Crystal & Symmetry & System & Method & Remark & Result \\
\hline
ferroelectric orthorhombic hafnia & - & boron interstitial defect, μ$_{i}$ = μ$_{i}$(pure element) for every species & rev-vdW-DF2 with HSE06 band edges & a lower state may be missing; not checked against measurements & formation energy with Fermi level in mid gap 1.46 eV; most stable charge with Fermi level in mid gap 3 e \\
clean Cu(100) & - & reaction Hf(NEtMe)4 → Hf(NEtMe)3* + NEtMe* (Hf(NEtMe)4 = tetrakis(ethylmethylamido)hafnium), in-plane cell area 1.01 nm² & RPBE//r2SCAN+rVV10 & not checked against measurements & reaction energy (from the separated reactants to the adsorbed products, with the surface annealed) 1.57 eV \\
P_Si defect 0.6 Å beneath the Ni-terminated (100) surface of δ-Ni$_{2}$Si & - & crystal axes b, a, c in order of increasing length & r2SCAN+rVV10 on rescaled rev-vdW-DF2 geometries & the same calculation in rev-vdW-DF2 missed its lab check on pure metals & segregation energy (from the like site 3.5 Å deep, negative if this site is favored) -0.92 eV \\
elementary step SiHF$_{2}$* + * → SiHF* + F* on C54-TiSi$_{2}$(111) with Si termination & - & - & optB88-vdW//rev-vdW-DF2 & the same calculation in rev-vdW-DF2 missed its lab check & activation barrier from the adsorbed reactant 0.40 eV \\
Si(110) slab with H atoms on the remaining surface sites & - & band of the antisymmetric deformation of SiH3 bonded to Si (2 modes per cell) at the reacting site before the step SiH3* → SiH* + H2(g) (at two bonded surface atoms (Si-SiH3 and Si-H)), 1.3 nm² per periodic cell & r2SCAN+rVV10 & - & harmonic wavenumber (intensity-weighted mean) 938 cm-1; harmonic wavenumber with D in place of H 672 cm-1 \\
N solute at the Σ5(001) twist GB in bcc Mo & - & interstitial impurity, 2.01 impurity atoms per nm² & r2SCAN & - & shortest N-Mo distance 2.09 Å; Bader charge of the N solute -1.50 e; expansion normal to the boundary, relative to the clean one 0.07 Å \\
La,Mo co-doped antipolar orthorhombic Pbca HfO$_{2}$ with 12.5% La and 6.25% Mo on the cation sites & - & stress-free, Hf$_{26}$La$_{4}$Mo$_{2}$O$_{64}$ SQS supercell, one configuration & HSE06 on r2SCAN+rVV10 geometries & not checked against measurements & computed band gap (counting any defect levels) 2.96 eV \\
wurtzite beryllium oxide & - & hydrogen interstitial defect adjacent to a vacant beryllium site, q = -1 & r2SCAN & - & Bader charge of Be (mean over 2 atoms 2.8 Å from the defect's centre) 1.72 e; Bader charge of Be (mean over 2 atoms 2.9 Å from the defect's centre) 1.72 e \\
MgO & Fm-3m & interstitial H next to interstitial H, charge +1, spin 1/2, about D2h symmetry, nucleus: H with 1 O at 1.11 Å, 1 H at 1.27 Å and 2 Mg at 1.91 Å, part of the defect, 1.11 Å from the atom with the most spin, mean of 2 alike & r2SCAN on HSE06 geometries & this charge is never the stable one & isotropic ¹H hyperfine coupling a 154 MHz; axial ¹H hyperfine coupling b (A∥ = a + 2b) 43.9 MHz; net spin on the atom (in its Voronoi cell) 0.201 electrons \\
reaction TaF5* + AlCl3* → AlCl3F* + TaF4* on the Al-terminated Al3Ta(110) surface & - & - & RPBE//rev-vdW-DF2 & - & activation barrier from the separately adsorbed reactants 0.35 eV \\
YPt2 & Fd-3m & r2SCAN structure & LAK & - & ballistic conductance per area (across the (001) plane) 0.408 ×10¹⁵ S/m²; ballistic conductance per area (across the (110) plane) 0.429 ×10¹⁵ S/m²; ballistic conductance per area (across the (111) plane) 0.439 ×10¹⁵ S/m² \\
the reaction Ru(C2H5)(Cp)* → Ru(C2H5)* + (Cp)* on Ru(10-11) & - & - & RPBE//rev-vdW-DF2 & the barrier may be far too high, as the path may not begin at the reactant's lowest pose & activation barrier from the adsorbed reactant 0.54 eV \\